DFT results

Calculations on Mo4MnFeB4 [P4/m, #83] with PBEsol yield an E_f of -0.51 eV per atom.
Calculations on V9CrFe2Ga4 [Pm, #6] with PBE yield an E_f of -0.19 eV per atom.
Calculations on K2NiSe2O6 [R-3m, #166] with PBE+U yield an E_f of -1.61 eV per atom.
Calculations on SiTa [I-4m2, #119] with PET-OMAD-S (machine-learned potential) yield an E_f of 0.09 eV per atom.
With PBE, we obtain for Li2Ta2P3Cl3 [Amm2, #38] an E_f of -0.59 eV per atom.
Calculations on LuYO3 [P3m1, #156] with r²SCAN (remark: doubtful: it includes the strain energy of another functional's geometry) yield an E_f of -3.78 eV per atom.
Calculations on RbSrBi [Imm2, #44] with PET-MAD-S 1.6 (machine-learned potential) yield an E_f of -0.63 eV per atom.
With PBE, we obtain for Fe2CuSb [I-42m, #121] an E_f of 0.22 eV per atom.
With PBEsol, we obtain for MgSn2O3 [Cmc21] an E_f of -1.67 eV per atom.
Calculations on ZnSnO2 [P4/nmm] with rev-vdW-DF2 yield an E_f of -1.32 eV per atom.
With PBE, we obtain for BaHfS3 [P4mm, #99] an E_f of -1.83 eV per atom.
Calculations on ZnSiN2 [P3m1, #156] with r²SCAN (remark: doubtful: it includes the strain energy of another functional's geometry) yield an E_f of -0.59 eV per atom.
With PBEsol, we obtain for HfSi2 [I4/mmm, #139] an E_f of -0.43 eV per atom.
Calculations on CsCl-type RuSi with PBEsol (remark: doubtful: it includes the strain energy of another functional's geometry) yield an E_f of -0.68 eV per atom. Measurements on RuSi (phase not stated) find a formation enthalpy of -67 kJ/mol (298 K).
Calculations on Ni4HCl [P2/m, #10] with PBE yield an E_f of 0.19 eV per atom.
Calculations on NaAgCl2 [P4/mmm] with PET-MAD-S 1.6 (machine-learned potential) yield an E_f of -1.38 eV per atom.
With PBE, we obtain for ScInN2 [C2/m, #12] (remark: doubtful: it includes the strain energy of another functional's geometry) an E_f of -0.78 eV per atom.
Calculations on Li2GaInI6 [Fm-3m] with PET-OMat-S (machine-learned potential) yield an E_f of -0.60 eV per atom.
With LDA, we obtain for Hg2SSe [R3m, #160] an E_f of -0.27 eV per atom.
With PBE, we obtain for CdZn5S6 [P3m1, #156] an E_f of -0.80 eV per atom.
With PBE, we obtain for SiGe3 [P-6m2, #187] an E_f of 0.02 eV per atom.
With RPBE, we obtain for LuTaO4 [I-4m2, #119] (remark: doubtful: it includes the strain energy of another functional's geometry) an E_f of -3.13 eV per atom.
Calculations on ZnSnBi2 [R3m, #160] with PBE yield an E_f of 0.07 eV per atom.
Calculations on Si3GeO8 [Cmmm] with MACE-MPA-0+D3(BJ) (machine-learned potential) yield an E_f of -2.64 eV per atom.
Calculations on LiNi3Cu3Ga [Amm2, #38] with r²SCAN yield an E_f of -0.10 eV per atom.
Calculations on Ta5W2C7 [R-3m, #166] with r²SCAN yield an E_f of -0.46 eV per atom.
Calculations on CsSnBrCl2 [P4/mmm] with PBE yield an E_f of -1.44 eV per atom.
Calculations on CuSO4 [Pnma, #62] with PBEsol yield an E_f of -1.15 eV per atom. When it is measured, the formation enthalpy is -184.36 kcal/mol (chalcocyanite).
Calculations on rock-salt LaSe [Fm-3m] with PBE yield an E_f of -1.97 eV per atom. In the lab, it shows a formation enthalpy of -405 kJ/mol (cubic, 298 K).
Calculations on SrO [P63/mmc, #194] (initial symmetry P63/mmc) with TPSS yield an E_f of -2.72 eV per atom. In the lab, SrO (Fm-3m) shows a formation enthalpy of -141.2 kcal/mol.
With vdW-DF2, we obtain for Ge3Hf3N8 [R3, #146] (remark: doubtful: it includes the strain energy of another functional's geometry) an E_f of -0.80 eV per atom.
With PBE, we obtain for wurtzite ZnS [P63mc, #186] (initial structure: wurtzite) (remark: doubtful: the k-mesh, or the interpolation on it, may be too coarse) an E_f of -0.83 eV per atom. In experiments on ZnS (β, F-43m), the formation enthalpy is -203 kJ/mol.